Simulation summary

Formula, Space group, Functional, Enthalpy of formation [eV atom⁻¹]
Mg2Zr2Ag, I4/mmm, DFT (r2SCAN), -0.1